{"formula": "vacuum-separated HfO2 (101) slab containing 5 cation planes and constructed from the tetragonal structure (space group P42/nmc)", "case": "indexed with a = 3.6 Å, b = 3.6 Å, c = 5.2 Å, coverage of 3 NH3 per 45 Å² on each surface", "xc": "r2SCAN+rVV10", "remark": "not checked against measurements; it may have no barrier to the lower form; sensitive to the arrangement of H; only metastable; the k-mesh can miss a band edge", "mean ionization potential (IP) of the top and bottom surfaces [eV]": 4.42, "mean electron affinity of the two faces [eV]": 0.61, "calculated band gap (counting any surface states) [eV]": 3.8}
{"formula": "a free-standing (111) film of 3 cation layers cut from monoclinic (P21/c) ZrO2", "case": "in-plane lattice relaxed, with areas as cut, bare", "xc": "HSE06 on r2SCAN+rVV10 geometries", "remark": "this method missed its lab check; the k-mesh can miss a band edge", "E_vac − E_VBM(bulk) averaged over both surfaces [eV]": 7.93}